First-principles data

DFT-PBEsol predicts that tetragonal Co3CuAl4 in #123 (remark: without LO-TO splitting) has a highest zone-center phonon frequency of 406 cm-1. DFT-PBEsol predicts that the (110) tetragonal Ti2PdCu2 surface in #129 (6.7 Å film) has a work function of 4.47 eV.